Computed values

BST50 (BaSrTi2O6) (P4/mmm), ε_[001] = +1.5%, uniaxial; PBE; energy relative to the unstrained structure: 1.933 meV/atom; σ (uniaxial, tension positive): 3.370 GPa
LaLuAl2O6 (Pmma), (010) in-plane biaxial strain of -3.6%, no out-of-plane cell relaxation; PBE; energy relative to the unstrained structure: 45.50 meV/atom; mean in-plane stress (negative in compression): -20.24 GPa
La2Ni2In (P4/mbm), [110]–[001] shear strain: +1.5%; MACE-MPA-0 (machine-learned potential); energy relative to the unstrained structure: 0.554 meV/atom; shear stress component: 0.519 GPa
c-boron nitride, ε_[111] = +3%, uniaxial; CHGNet 0.3.0 (machine-learned potential); energy relative to the unstrained structure: 9.585 meV/atom; σ (uniaxial, tension positive): 17.52 GPa